Calculated properties

* Ir₅Nb₄Hf (P4/mmm, tetragonal): r²SCAN reflectance (450 nm) 59 %, reflectance (550 nm) 56 %, reflectance (633 nm) 50 %, reflectance (650 nm) 49 %
* Ru₆YAs₄ (P6̄m2, hexagonal): r²SCAN volume 15.3 Å³ per atom
* Al₃Sr₃Si₂ (Cmcm, orthorhombic): r²SCAN nearest neighbours (Al–Si) 2.50 Å, nearest neighbours (Sr–Al) 3.23 Å, nearest neighbours (Sr–Si) 3.26 Å
* GeOSe (C2, monoclinic): r²SCAN + spin-orbit coupling r2SCAN gap with the coupling 1.91 eV
* Tl2SeBr2Cl4 (I4/m): r²SCAN+rVV10 quadrupole coupling size (Br) 317 MHz, highest NQR line (Br) 158 MHz, field gradient Vzz (Cl) 20.3 ×10²¹ V/m², field gradient's asymmetry (Cl) 0.01, quadrupole coupling size (Cl) 40.1 MHz, highest NQR line (Cl) 20.1 MHz
* PuLiFr₂Br₆ (Fm3̄m, cubic): r²SCAN+U mean Bader charge (Fr) 0.87 e, mean Bader charge (Li) 0.92 e, mean Bader charge (Pu) 1.93 e, mean Bader charge (Br) -0.77 e
* TaTi₅C₄ (C2/m, monoclinic): r²SCAN plasma frequency 2.15 eV, rms Fermi velocity 2.43 ×10⁵ m/s, resistivity times mean free path 29.1 ×10⁻¹⁶ Ω m², lowest plasma frequency 1.84 eV, highest plasma frequency 2.56 eV, resistivity times mean free path along best axis 21.0 ×10⁻¹⁶ Ω m²
* Li₃Pr₂B₃O₉ (P2₁/c, monoclinic): r²SCAN shifted to the HSE06 gap refractive index at 589 nm (along a) 1.74, refractive index at 589 nm (along b) 1.81, refractive index at 589 nm (perpendicular to the ab plane) 1.81
* Au₄AgMg (C2/m, monoclinic): r²SCAN states at the Fermi level per eV per atom of its element (Ag 4d) 0.045, states at the Fermi level per eV per atom of its element (Au 5d) 0.071
* Ga₆V₁₀C (P3̄1m, trigonal): r²SCAN mean Bader charge (V) 0.83 e, mean Bader charge (Ga) -1.07 e, mean Bader charge (C) -1.88 e
* Pt₅CrV₄ (P4/mmm, tetragonal): r²SCAN nearest neighbours (V–Pt) 2.69 Å, nearest neighbours (Cr–Cr) 2.71 Å, nearest neighbours (Pt–Pt) 2.71 Å, nearest neighbours (V–V) 2.71 Å
* K₂TeAt₄ (I4/mmm, tetragonal): r²SCAN+rVV10 field gradient Vzz (K) 0.133 ×10²¹ V/m², field gradient's asymmetry (K) 0.00, quadrupole coupling size (K) 0.194 MHz, highest NQR line (K) 0.097 MHz, field gradient Vzz (Te) -127 ×10²¹ V/m², field gradient's asymmetry (Te) 0.00